Ba2Ca4P2SbAs [I4mm] by SevenNet-l3i5 (machine-learned potential) → energy of formation -1.0 eV per atom
MgHg2Te3 [I-4m2, tetragonal] by r2SCAN meta-GGA → energy of formation -0.5 eV per atom
AsSBr [P-1, triclinic] by DFT-LDA → energy of formation -0.7 eV per atom
KReCl6 [R-3] by DFT (PBEsol) → energy of formation -1.0 eV per atom
MgCdZn3Te5 [R3m, rhombohedral] by vdW-DF-cx (remark: doubtful: it includes the strain energy of another functional's geometry) → energy of formation -0.4 eV per atom
SnCdS2 [P4/mmm, tetragonal] by rev-vdW-DF2 → energy of formation -0.6 eV per atom
MgCd2BeTe4 [Pm] by r2SCAN meta-GGA → energy of formation -0.6 eV per atom
YWO4 [Cmmm, orthorhombic] by mBEEF (remark: doubtful: it includes the strain energy of another functional's geometry) → energy of formation -2.8 eV per atom
La2YScO6 [P1, triclinic] by MACE-MPA-0 (machine-learned potential) → energy of formation -3.6 eV per atom
SrMgInAl2 [Imm2, orthorhombic] by DFT-LDA → energy of formation -0.3 eV per atom
Hf2In [P63/mmc] by BEEF-vdW → energy of formation -0.1 eV per atom
Rh3Zn [P4/mmm, tetragonal] by DFT-LDA → energy of formation -0.1 eV per atom
YZnNiGe2 [I-4m2, tetragonal] by DFT-LDA (remark: doubtful: it includes the strain energy of another functional's geometry) → energy of formation -0.6 eV per atom
LiAgAl2Se4 [I-4, tetragonal] by HSE06 hybrid DFT → energy of formation -1.0 eV per atom
CaNi2As2 [P-3m1, trigonal] by PET-OMat-S (machine-learned potential) → energy of formation -0.6 eV per atom
SnC5Si2 [I-4, tetragonal] by r2SCAN meta-GGA → energy of formation 0.5 eV per atom